Simulation summary

Crystal, Space group, Method, Remark, Result
Ga₂MgN₄Si, "Pmm2, no. 25", HSE06 hybrid DFT, -, computed band-gap energy 2.9 eV
MgSTe₃Zn₃, "Pmm2, no. 25", DFT (PBEsol), doubtful, reciprocal of the direction-averaged inverse hole effective mass 0.529 mₑ